First-principles data

According to first-order quasi-harmonic phonons in HSE06 (with r2SCAN's k-mesh correction), tetragonal CdMg4S5 (space group I4/m, #87) has a HSE06 equilibrium volume at room temperature with phonon contributions of 18.46 A^3/atom and a degree of cancellation of the positive part of the thermal expansion by negative-γ phonon modes at room temperature with the HSE06 hybrid functional of 0.00 %.
According to first-order quasi-harmonic phonons in HSE06 (with r2SCAN's k-mesh correction), monoclinic BO3Pr (space group C2/c, #15) has a HSE06 equilibrium volume at room temperature with phonon contributions of 12.36 A^3/atom and a degree of cancellation of the positive part of the thermal expansion by negative-γ phonon modes at room temperature with the HSE06 hybrid functional of 0.00 %.